Simulation summary

Q: What does rev-vdW-DF2 give for an ordered monolayer of the sulfonic acid C10H5F17O3S (R-SO3H → RSO3* + ½ H2, R = 1H,1H,2H,2H-perfluorodecyl) on clean Au(111) single-crystal surface (packing density 2.29 molecules/nm², 1 per supercell) (remark: this kind of calculation missed its lab check; without the herringbone reconstruction)?
A: The adlayer thickness from the outermost atom of the uncoated surface to that of the adsorbates, disregarding hydrogen is 12.0 Å.

Q: What does rev-vdW-DF2 give for an ordered monolayer of the carboxylic acid C7HF5O2 (R-COOH → RCOO* + ½ H2, R = pentafluorophenyl) on clean Ru(0001) single-crystal surface (packing density 2.65 molecules/nm², 1 per supercell) (remark: this kind of calculation missed its lab check)?
A: The adlayer thickness from the outermost atom of the uncoated surface to that of the adsorbates, disregarding hydrogen is 8.4 Å.

Task: estimate the rev-vdW-DF2 result for an ordered monolayer of the silanetriol C4H12O3Si (O-H* + R-Si(OH)3 → O-Si(OH)2R* + H2O, R = butyl) on m-ZrO$_2$($\bar{1}$11) (hydroxylated, 4.5 bridging OH per nm²) (packing density 2.25 molecules/nm², 1 per supercell) (remark: this kind of calculation missed its lab check; the silanes aren't cross-linked; protons moved, so the layer isn't quite the equation's product; includes a rearrangement of the surface).
Answer: adlayer thickness from the outermost atom of the uncoated surface to that of the adsorbates, disregarding hydrogen 3.5 Å

Q: What does rev-vdW-DF2 give for an ordered monolayer of the carboxylic acid C12H22O2 (R-COOH → RCOO* + H*, R = undec-10-enyl, H* on a surface anion) on bare anatase TiO2(101) (5.17 molecules per nm², 2 per cell) (remark: this kind of calculation missed its lab check)?
A: The adlayer thickness from the outermost atom of the uncoated surface to that of the adsorbates, disregarding hydrogen is 14.5 Å.

Task: estimate the rev-vdW-DF2 result for an ordered monolayer of the phosphonic acid C4H11O3P (R-PO(OH)2 → RPO3* + H2, R = butyl) on unfunctionalized RuAl(110) (packing density 3.99 molecules/nm², 1 per supercell) (remark: this kind of calculation missed its lab check; r2SCAN+rVV10's magnetism here may be an artefact).
Answer: adlayer thickness from the outermost atom of the uncoated surface to that of the adsorbates, disregarding hydrogen 6.6 Å

Task: estimate the rev-vdW-DF2 result for an ordered monolayer of the phosphonic acid C7H9O3P (R-PO(OH)2 → RPO3H* + ½ H2, R = benzyl) on clean Al(111) single-crystal surface (packing density 4.15 molecules/nm², 2 per supercell) (remark: this kind of calculation missed its lab check).
Answer: adlayer thickness from the outermost atom of the uncoated surface to that of the adsorbates, disregarding hydrogen 7.9 Å

Q: What does rev-vdW-DF2 give for an ordered monolayer of the amine C10H6F17N (R-NH2 → RNH2*, R = 1H,1H,2H,2H-perfluorodecyl) on clean Cu(100) single-crystal surface (packing density 2.63 molecules/nm², 1 per supercell) (remark: this kind of calculation missed its lab check)?
A: The adlayer thickness from the outermost atom of the uncoated surface to that of the adsorbates, disregarding hydrogen is 11.1 Å.

Task: estimate the rev-vdW-DF2 result for an ordered monolayer of the aminosilane C22H49NSi (O-H* + R-SiMe2(NMe2) → O-SiMe2R* + HNMe2, R = octadecyl) on hydroxylated rutile SnO2(110), with 4.7 terminal OH and 4.7 bridging OH per nm² (packing density 3.11 molecules/nm², 2 per supercell) (remark: this kind of calculation missed its lab check; sensitive to the slab's thickness).
Answer: adlayer thickness from the outermost atom of the uncoated surface to that of the adsorbates, disregarding hydrogen 15.4 Å

Task: estimate the rev-vdW-DF2 result for an ordered monolayer of the phosphonic acid C12H24F3O3P (R-PO(OH)2 → RPO3H* + ½ H2, R = 12,12,12-trifluorododecyl) on clean Ag(111) single-crystal surface (packing density 4.63 molecules/nm², 1 per supercell) (remark: this kind of calculation missed its lab check).
Answer: adlayer thickness from the outermost atom of the uncoated surface to that of the adsorbates, disregarding hydrogen 16.6 Å

Task: estimate the rev-vdW-DF2 result for an ordered monolayer of the phosphonic acid C7H9O3P (R-PO(OH)2 → RPO3H* + ½ H2, R = benzyl) on clean Pt(111) single-crystal surface (packing density 4.28 molecules/nm², 2 per supercell) (remark: this kind of calculation missed its lab check).
Answer: adlayer thickness from the outermost atom of the uncoated surface to that of the adsorbates, disregarding hydrogen 7.6 Å

Q: What does rev-vdW-DF2 give for an ordered monolayer of the thiol C12H26S (R-SH → RS* + ½ H2, R = dodecyl) on unfunctionalized TiC(100) (packing density 4.29 molecules/nm², 2 per supercell) (remark: this kind of calculation missed its lab check)?
A: The adlayer thickness from the outermost atom of the uncoated surface to that of the adsorbates, disregarding hydrogen is 12.6 Å.

Task: estimate the rev-vdW-DF2 result for an ordered monolayer of the carboxylic acid C12H24O3 (R-COOH → RCOO* + ½ H2, R = 11-hydroxyundecyl) on clean Ir(111) single-crystal surface (packing density 4.49 molecules/nm², 2 per supercell) (remark: this kind of calculation missed its lab check).
Answer: adlayer thickness from the outermost atom of the uncoated surface to that of the adsorbates, disregarding hydrogen 14.1 Å

Task: estimate the rev-vdW-DF2 result for an ordered monolayer of the thiol C8H18S (R-SH → RS* + H*, R = octyl, H* on a surface anion) on bare tetragonal SrTiO3(001), TiO2-ended (packing density 4.95 molecules/nm², 3 per supercell) (remark: this kind of calculation missed its lab check; protons moved, so the layer isn't quite the equation's product).
Answer: adlayer thickness from the outermost atom of the uncoated surface to that of the adsorbates, disregarding hydrogen 11.3 Å

Q: What does rev-vdW-DF2 give for an ordered monolayer of the phosphonic acid C8H19O3P (R-PO(OH)2 → RPO3H* + H*, R = octyl, H* on a surface anion) on bare α-Al2O3(1-102) (4.11 molecules per nm², 1 per cell) (remark: this kind of calculation missed its lab check)?
A: The adlayer thickness from the outermost atom of the uncoated surface to that of the adsorbates, disregarding hydrogen is 10.0 Å.

Task: estimate the rev-vdW-DF2 result for an ordered monolayer of the carboxylic acid C9H18O2 (R-COOH → RCOO* + ½ H2, R = octyl) on clean Rh(111) single-crystal surface (packing density 4.02 molecules/nm², 1 per supercell) (remark: this kind of calculation missed its lab check).
Answer: adlayer thickness from the outermost atom of the uncoated surface to that of the adsorbates, disregarding hydrogen 10.0 Å